| Formula | Space group | Method | Result |
|---|---|---|---|
| Lu(SeO3)Cl | Pnma | r²SCAN | linear pressure coefficient of Eg -55.5 meV/GPa; calculated volume deformation potential of the band gap aV 2.14 eV; K 38.6 GPa |
| Sr2NiPdO5 | Cmc2_1 | r2SCAN+U | linear pressure coefficient of Eg -23.3 meV/GPa; calculated volume deformation potential of the band gap aV 1.94 eV; calculated change in the smallest direct energy gap per unit volumetric strain 1.81 eV; logarithmic volume derivative of the magnetic moment 0.10; K 83.1 GPa |